Computed values

We ran r²SCAN on neutral antisite gallium on the aluminum sublattice (Ga_Al) (site 2 of 2) in trigonal Al₂GaSb₃ [P3m1, no. 156] (24-atom cell) and found that its average displacement of first-nearest-neighbor atoms away from the defect site is -0.009 Å and its maximum host-atom displacement is 0.011 Å.
We ran GGA-PBEsol on a neutral Sb-on-As antisite in Ga3Al2As2Sb3 [Cm] (30-atom cell) and found that its average displacement of first-nearest-neighbor atoms away from the defect site is 0.140 Å and its maximum host-atom displacement is 0.156 Å.
We ran GGA-PBEsol on a neutral Ti-on-Mo antisite (next to 6 Si) in ZrTi3Mo4Si8 [C2] (32-atom cell) and found that its average displacement of first-nearest-neighbor atoms away from the defect site is 0.051 Å and its maximum host-atom displacement is 0.081 Å.
We ran GGA-PBEsol on a neutral vacancy on the palladium sublattice (V_Pd) in monoclinic Pd₂BaAs₂ [P2/m, no. 10] (30-atom cell) and found that its average displacement of first-nearest-neighbor atoms away from the defect site is -0.025 Å and its maximum host-atom displacement is 0.067 Å.